First-principles data

PBEsol predicts that CdPdZrMg (space group F-43m) has a bulk modulus K of 109 GPa.
r2SCAN gives Tl2SbBi (space group P-4m2) a bulk modulus K of 34 GPa.
MACE-MPA-0 (machine-learned potential) predicts that Mg2CdZn4O7 (space group R3m) has a bulk modulus K of 115 GPa.
Stillinger-Weber (force field) predicts that Hg3CdS2TeSe (space group Imm2) (Imm2 ordered phase, 100% dissimilar pairs) has a bulk modulus K of 56 GPa.
PET-OMat-S (machine-learned potential) predicts that HfTi3MoC5 (space group R3m) has a bulk modulus K of 264 GPa.
PET-OMat-S (machine-learned potential) gives Ti3FeCu (space group Fmmm) a bulk modulus K of 110 GPa.
PBEsol predicts that AgPd2 (space group I4/mmm) has a bulk modulus K of 172 GPa.
PBEsol predicts that GaInY2C2O2 (space group P3m1) has a bulk modulus K of 145 GPa.
PBEsol gives Al3CrZr3Si2 (space group P-62m) a bulk modulus K of 135 GPa.
PBEsol gives Ti5C4O (space group R-3m) a bulk modulus K of 253 GPa.
PET-OMat-S (machine-learned potential) predicts that NiIrZr2 (space group Amm2) has a bulk modulus K of 155 GPa.
PBEsol predicts that RhCu3Nb4 (space group Pmmm) has a bulk modulus K of 196 GPa.